Simulation summary

Compound	Method	Remark	Result
amorphous As20Ga15Ge9Te56	r2SCAN+rVV10	a learned potential made the glass	mass per unit volume 5.285 g/cm³; elastic modulus (E) 23.3 GPa; average atomic coordination 2.84; mean nearest-neighbour bond distance 2.631 angstrom; formation energy -0.0533 eV per atom
amorphous (B₂O₃)₀.₄₃₉(ZnO)₀.₅₆₁	r2SCAN with HSE06's shift	a learned potential made the glass	index of refraction at 633 nm 1.653
amorphous In65Ge22Hf13 oxide	r2SCAN+rVV10	a learned potential made the glass	mass per unit volume 6.684 g/cm³; elastic modulus (E) 103 GPa; cation coordination number (mean) 5.45; mean nearest-neighbour bond distance 2.083 angstrom; formation energy -2.05 eV per atom
amorphous Ge₄₀As₂₇Te₃₃	r2SCAN with HSE06's shift	a learned potential made the glass; this method failed a lab check: Tauc gap, between like materials	theoretical Tauc bandgap Eg 0.441 eV
amorphous Ti40La34Al26 oxide	r²SCAN	a learned potential made the glass	ε(0) 19.6
amorphous As₅Te₆₀Se₃₅	r2SCAN with HSE06's shift	a learned potential made the glass	index of refraction at 1550 nm 4.343
amorphous In44Sn26Zn16Al14 oxide	r²SCAN	a learned potential made the glass	ε(0) 14.5
amorphous Ge₁₈Sb₅Te₅₀Se₂₇	r2SCAN with HSE06's shift	a learned potential made the glass; this method failed a lab check: Tauc gap, between like materials	theoretical Tauc bandgap Eg 0.916 eV